Computed values

Within ωB97M(2)//PBE0-D3(BJ), the gas-phase reaction RuCp(allyl)(CO) + NH3 → RuCp(NH2)(CO) + propene (remark: not checked against measurements) is found to have a reaction enthalpy change, ΔH_rxn (298 K) of 105.0 kJ mol⁻¹.
Within PBE0-D3(BJ)//ωB97X-D3(BJ), the gas-phase reaction Al(CH3)3 + SiH3OH → Al(OSiH3)(CH3)2 + CH4 (second reactant: a molecular model of a lone silanol, in its smallest model; surface modeled: silica) (remark: not checked against measurements) is found to have an enthalpy change from reactants to products at 298 K of -165.5 kJ mol⁻¹.
Within PBE0-D3(BJ)//ωB97X-D3(BJ), the gas-phase reaction WCl5 + Si(OOH)(OSiH3)3 → W(OOSi(OSiH3)3)Cl4 + HCl (second reactant: a molecular model of a hydroperoxide; surface modeled: silica) (remark: not checked against measurements; the new group bends back onto the metal, which a surface may not allow; strong spin-orbit coupling is left out) is found to have an enthalpy change from reactants to products at 298 K of -29.5 kJ mol⁻¹.
Within ωB97M-V//PBE0-D3(BJ), the gas-phase reaction Te(NEtMe)2 + H2O → Te(NEtMe)(OH) + HNEtMe (remark: not checked against measurements) is found to have a reaction enthalpy change, ΔH_rxn (298 K) of 1.6 kJ mol⁻¹, a Gibbs free energy change of the reaction at 298 K and 1 bar of -11 kJ mol⁻¹, a Gibbs free energy change of the reaction at 500 K and 1 bar of -20 kJ mol⁻¹ and a Gibbs free energy change of the reaction at 700 K and 1 bar of -30 kJ mol⁻¹.
Within CCSD(T)//PBE0-D3(BJ), the gas-phase reaction TeI2 + H2O → TeI(OH) + HI (remark: not checked against measurements) is found to have a reaction enthalpy change, ΔH_rxn (298 K) of 96.5 kJ mol⁻¹.
the gas-phase reaction WO2I → WOI + O was studied in PBE0-D3(BJ) (remark: not checked against measurements), where its molar enthalpy of reaction at 298 K equals 662.5 kJ mol⁻¹ and its ΔS at 298 K and 1 bar equals 142 J/(mol K).
Within ωB97M-V//PBE0-D3(BJ), the gas-phase reaction Y(tBu)3 → YH(tBu)2 + Me2C=CH2 (remark: not checked against measurements) is found to have a reaction enthalpy change, ΔH_rxn (298 K) of 89.2 kJ mol⁻¹, a Gibbs free energy change of the reaction at 298 K and 1 bar of 32 kJ mol⁻¹, a Gibbs free energy change of the reaction at 500 K and 1 bar of -9 kJ mol⁻¹ and a Gibbs free energy change of the reaction at 700 K and 1 bar of -50 kJ mol⁻¹.
Within PBE0-D3(BJ)//ωB97X-D3(BJ), the gas-phase protolysis RhCl(PF3)2 + N2H4 → Rh(NH2NH)(PF3)2 + HCl (remark: the same calculation in ωB97M-V missed its lab check on transition metals' reaction enthalpies) is found to have an enthalpy change from reactants to products at 298 K of -8.2 kJ mol⁻¹.
the gas-phase reaction P(iPr)3 → PH(iPr)2 + propene was studied in PBE0-D3(BJ) (remark: not checked against measurements), where its reaction enthalpy change, ΔH_rxn (298 K) equals 98.5 kJ mol⁻¹ and its reaction entropy change at 298 K, 1 bar equals 190 J/(mol K).
Within r2SCAN-D4//ωB97X-D3(BJ) (ωB97X-V for some structures), the gas-phase reaction Ru(C6H6) + Si(OH)3(Si(OH)3) → Ru(Si(OH)3)2(C6H6) (second reactant: a molecular model of an oxygen vacancy, which is an Si-Si bond; surface modeled: silica) (remark: not checked against measurements; the new group bends back onto the metal, which a surface may not allow) is found to have an enthalpy change from reactants to products at 298 K of -303.1 kJ mol⁻¹.
Within r2SCAN+rVV10//PBE0-D3(BJ), the gas-phase reaction AlHBr2 → AlHBr + Br (remark: not checked against measurements) is found to have a molar enthalpy of reaction at 298 K of 414.9 kJ mol⁻¹.
Within ωB97M-V//ωB97X-D3(BJ), the gas-phase addition pathway from OsO4 + NH3 to OsO3(NH2)(OH) (remark: not checked against measurements) is found to have an enthalpy change from reactants to products at 298 K of 73.8 kJ mol⁻¹, a reaction free energy ΔG at 100 °C and 1 bar of 120.1 kJ mol⁻¹, a reaction free energy ΔG at 200 °C and 1 bar of 132.4 kJ mol⁻¹, a reaction free energy ΔG at 300 °C and 1 bar of 144.4 kJ mol⁻¹ and a reaction free energy ΔG at 400 °C and 1 bar of 156.2 kJ mol⁻¹.